Calculated properties

Q: What does r²SCAN give for the Mössbauer signal from 193Ir nuclei in K4IrO5 in I4?
A: The isomeric shift of iridium referred to Ir metal is 0.89 mm/s.

Task: estimate the r²SCAN result for YbCo2Si2 in I4/mmm.
Answer: volume-normalized absorption cross section of a small nanosphere in water (400–700 nm) 20 μm²/μm³ and volume-normalized absorption cross section of a small nanosphere in water (700–1350 nm) 6.1 μm²/μm³

Q: What does r²SCAN give for Nb5Cu4Ge4 in I4/m?
A: The mean net atomic charge of Nb from Bader analysis is 0.88 e, the mean net atomic charge of Cu from Bader analysis is -0.14 e and the mean net atomic charge of Ge from Bader analysis is -0.97 e.

Task: estimate the r²SCAN result for BaAuScS3 in P21/m.
Answer: computed bandgap energy 0.2 eV

Q: What does r²SCAN give for Hf2MnAg in P4/mmm?
A: The interband ε_2 at 3 eV is 20 and the interband ε_2 at 5 eV is 9.2.

Task: estimate the r²SCAN result for LaCo4B in P6/mmm.
Answer: mean net atomic charge of La from Bader analysis 1.36 e, mean net atomic charge of Co from Bader analysis -0.21 e and mean net atomic charge of B from Bader analysis -0.53 e

Task: estimate the r²SCAN result for SrLaRh2Al4 in Amm2.
Answer: electron occupation of the 5d subshell per lanthanum atom 2.1, barycentre of the filled part of the La 5d band referenced to the Fermi energy -2.25 eV, electron occupation of the 4f subshell per lanthanum atom 0.2, barycentre of the filled part of the La 4f band referenced to the Fermi energy -1.60 eV, electron occupation of the 4d subshell per rhodium atom 8.6 and barycentre of the filled part of the Rh 4d band referenced to the Fermi energy -2.73 eV

Task: estimate the r²SCAN result for CrMnNi4Sn2 in R-3m.
Answer: spectral width of the indefinite-permittivity range 0.00 eV and mean imaginary part of the interband dielectric function from 800 to 2500 nm 23

Q: What does r2SCAN+U give for monoclinic tungsten dioxide in P21/c?
A: The net magnetic moment μ is 0.0 μB/atom.

Task: estimate the r²SCAN result for SrRuRhSb2 in I-4m2.
Answer: enthalpy of formation -0.6 eV/atom

Task: estimate the r2SCAN+SOC result for Cu3PSe3S in Cm.
Answer: spin-orbit split-off energy 0.098 eV, valence-band spin splitting 9 meV, coefficient α of the SOC-induced valence-band spin splitting 0.29 eV Å, magnitude of the conduction-band spin splitting 1 meV and spin-splitting parameter α of the conduction band 0.14 eV Å

Q: What does r²SCAN give for Ho2Au2Sn in P42/mnm?
A: The Fermi-level DOS including spin-orbit effects is 0.30 per eV per atom.

Task: estimate the r²SCAN result for Sc3CoB7 in Cmcm.
Answer: Drude plasma frequency 2.25 eV, rms Fermi velocity ⟨v_F²⟩^(1/2) 2.41 ×10⁵ m/s, electrical resistivity times electron MFP 26.0 ×10⁻¹⁶ Ω m², smallest intraband plasma frequency 1.81 eV, ω_p,max 2.91 eV and electrical resistivity times electron mean free path (ρ·λ) for transport along the best axis 16.7 ×10⁻¹⁶ Ω m²

Q: What does r2SCAN+rVV10 give for C14H9ClN2 in P21?
A: The dE_g/dP is -89.8 meV/GPa, the computed volumetric deformation potential of the energy gap is 1.22 eV and the K is 13.6 GPa.

Q: What does r2SCAN+SOC give for Ba3Ti2O7 in I4/mmm?
A: The valence-band spin splitting is 0.00 meV, the coefficient α of the SOC-induced valence-band spin splitting is 0.00 eV Å, the magnitude of the conduction-band spin splitting is 0.00 meV and the spin-splitting parameter α of the conduction band is 0.00 eV Å.

Q: What does r²SCAN give for NbIr5Al4 in P4/mmm?
A: The interband ε_2 at 3 eV is 15 and the interband ε_2 at 5 eV is 11.

Q: What does r²SCAN give for Ca2Au6Ge3 in P-62m?
A: The unscreened Drude plasma frequency ħω_p is 3.94 eV, the minimum Drude plasma frequency over polarization directions is 3.00 eV, the lowest plasmon energy is 11.44 eV, the −ε_1/ε_2 at 633 nm is 0.31, the solar absorptance α_s (opaque) is 37 % and the visible light transmission (VLT) through a 10 nm film is 27 %.

Q: What does HSE06 give for UOCl4 in I4/m?
A: The computed bandgap energy is 2.9 eV.

Q: What does r²SCAN give for B19 VPt?
A: The enthalpy of formation is -0.7 eV/atom.

Q: What does r²SCAN give for V2CrAl in P4/mmm?
A: The orbital-resolved DOS at E_F for V 3d (eV⁻¹ per V atom) is 0.66, the orbital-resolved DOS at E_F for Cr 3d (eV⁻¹ per Cr atom) is 0.23 and the orbital-resolved DOS at E_F for Al 3p (eV⁻¹ per Al atom) is 0.040.

Q: What does r²SCAN give for V3Cr2Au in P4/mmm?
A: The average Bader volume of V is 11.5 Å3, the average Bader volume of Cr is 14.0 Å3 and the average Bader volume of Au is 21.0 Å3.

Q: What does r²SCAN give for YMoFe11 in Imm2?
A: The enthalpy of formation is 0.0 eV/atom.

Q: What does r²SCAN give for K2MgRuH6 in P-3m1?
A: The computed minimum direct band gap is 2.59 eV.

Q: What does r²SCAN give for BaPt4Zn9 in I4/mcm?
A: The mean imaginary part of the interband dielectric function from 800 to 2500 nm is 47.

Q: What does r²SCAN give for Ca2Cu2AsP in P-6m2?
A: The d_NN(Cu–As) is 2.36 Å, the d_NN(Cu–P) is 2.36 Å and the d_NN(Ca–Cu) is 3.06 Å.

Q: What does r2SCAN+rVV10 give for C7H7NO3S in P-1?
A: The effective mass of electrons at an angle of 11° to [101] is 2.1 m_0, the effective mass of electrons at an angle of 7° to [10−1] is 6.1 m_0 and the electron effective mass at 6° from the normal to the ac plane is 23 m_0.

Q: What does r²SCAN give for CoPdP in P4/nmm?
A: The mean net atomic charge of Co from Bader analysis is 0.17 e, the mean net atomic charge of Pd from Bader analysis is 0.06 e and the mean net atomic charge of P from Bader analysis is -0.22 e.

Q: What does r²SCAN give for Ba4SnF10 in I4/m?
A: The m_n* parallel to the (001) plane is 1.4 m_0 and the electron effective mass along the c axis is 1.2 m_0.

Q: What does r2SCAN+rVV10 give for Hg3UF6 in P-31m?
A: The saturation magnetic polarisation J_s is 0.069 T and the P(E_F) is 0.0 %.

Task: estimate the r²SCAN result for LaYNi4 in F-43m.
Answer: interband ε_2 at 3 eV 17 and interband ε_2 at 5 eV 7.3

Q: What does r²SCAN give for Rb2CdPuO6 in Fm-3m?
A: The net magnetic moment μ is 0.2 μB/atom.

Task: estimate the r²SCAN result for HfTaMnRu in P4mm.
Answer: interband ε_2 at 0.5 eV 49, interband ε_2 at 0.75 eV 18, interband ε_2 at 1 eV 17, interband ε_2 at 1.25 eV 18, interband ε_2 at 1.5 eV 19 and interband ε_2 at 2 eV 27